DFT results

Fe4Hf3Zr (P4/mmm) by HSEsol -> DOS near EF (about ±0.4 eV) 0.141 states/eV per atom
Co5Fe2Ge (Pbam) by HISS -> calculated bandgap energy 0.00 eV
CaIrO6Sr3 (R-3c), N replacing O, site fraction 1/24 by r2SCAN+D3(BJ)-ATM (remark: doubtful: the cells may differ in a second way, such as a distortion that only some of them made, so their differences needn't come from the stated change) -> ΔE_sub 3.58 eV
HfNiP (P6_3/mmc) by MS-PBEl -> calculated bandgap energy 0.00 eV
Rh3Ta2 (Fdd2), neutral O interstitial defect, 30-site supercell, μ_Rh at the Rh-rich limit by r2SCAN+D3(BJ) -> formation enthalpy -1.68 eV
MnS6Sc3 (R3), Hf replacing Sc (site 1 of 3), site fraction 1/9 by DFT (PBEsol) -> electron spin polarization in an energy window around EF 81.41 %, total spin moment per cell 13 Bohr magnetons, max. atomic spin moment ms 3.909 Bohr magnetons
Au4GeSr5 (P4/mmm), (101) surface, 11.0 Å thick film by r2SCAN+SOC (remark: doubtful) -> DOS near EF (about ±0.2 eV) 0.605 states/eV per atom
Ni4Ru (Immm), (010) surface, 5.3 Å thick film by DFT (PBEsol) -> calculated bandgap energy 0.00 eV